TiTa2(110) surface in I4/mmm, no. 139, 9.3 Å film; r2SCAN+SOC; workfunction 4.79 eV